First-principles data

Ag3 In2 Ni3 [R3m], at p = 3 GPa / PET-OMAD-S (machine-learned potential) / V/N: 14.8 Å³/atom
barium pernitride [I4/mmm] / PBE / enthalpy of formation: -0.75 eV atom⁻¹ [experiment: BaN2 (C2/c): formation enthalpy -172 kJ/mol, or -0.594 eV/atom]
lithium fluoride [Fm-3m] / LDA / enthalpy of formation: -3.13 eV atom⁻¹ [experiment: formation enthalpy -616 kJ/mol (298 K)]
In4PAs3 [R3m] / PET-OMat-S (machine-learned potential) / elastic stiffness constant C44: 23.53 GPa / Poisson's ratio ν_H in the Hill approximation: 0.272 / empirically predicted hardness H_V: 4.084 GPa / longitudinal wave velocity of the polycrystalline aggregate: 4.095 km s⁻¹ / transverse acoustic velocity v_T in polycrystalline form: 2.292 km s⁻¹ / Debye temperature from elastic constants: 247.7 K
Bi3SbSe6, sheet, +1% uniaxial strain in its plane, at right angles to a shortest lattice vector / PBE0@PBE (remark: doubtful) / CBM depth below vacuum: 4.61 eV
corundum-type titanium sesquioxide, uniaxial strain ∥ [11-20]: -1% / PBE (remark: doubtful) / mean density of states in a window of roughly ±0.2 eV centred on E_F: 0.431 states/eV per atom
RbAu3Se2 [P-3m1] / PBE / calculated energy gap: 1.74 eV
Br6 Ge1 Zn1, 2D sheet / PBE (remark: without LO-TO splitting) / top zone-centre optical mode: 250 1/cm
silicon dioxide [P6₅22], under uniaxial strain of +1.5% in the [0001] direction, other dimensions fixed / BKS (force field) / energy difference ΔE with respect to the unstrained lattice: 2.185 meV atom⁻¹ / tension-positive uniaxial stress: 2.577 GPa
ordered Sn₀.₅Si₀.₅O₂ [C2], (100) biaxial strain, ε = +3% / PBE / longest O–X distance (X = first-shell neighbor): 1.981 Å / (100) out-of-plane strain: -1.310 %
Se6 Ti1 Zr2 [Immm] / r2SCAN / magnetic moment: 0.09 Bohr magnetons per atom
Mo3 Re1 S8 [P-6m2], at p = 1.5 GPa / r2SCAN+D3(BJ) / V/N: 17.3 Å³/atom
Cs1 Ga1 Te2 [C2/c], ε_biax = -3% in the (010) plane, all other strains zero / PBE+D3(BJ) / calculated lowest direct bandgap: 1.471 eV
Ti2PtPdSi4 [Pm], -3.6% biaxial strain in the (100) plane, other dimensions held / WC / mean density of states in a window of roughly ±0.2 eV centred on E_F: 0.293 states/eV per atom / energy difference ΔE with respect to the unstrained lattice: 50.07 meV atom⁻¹ / mean biaxial stress (tension positive): -15.86 GPa
Ni1 Pd1 Te4 [P2/m], (001) biaxial strain, ε = +1.5% / PBE+D3(BJ) / mean density of states in a window of roughly ±0.2 eV centred on E_F: 0.491 states/eV per atom / energy difference ΔE with respect to the unstrained lattice: 3.374 meV atom⁻¹ / mean biaxial stress (tension positive): 1.543 GPa
TaNbCN [Pmm2] / PBEsol (remark: doubtful: it includes the strain energy of another functional's geometry) / enthalpy of formation: -0.95 eV atom⁻¹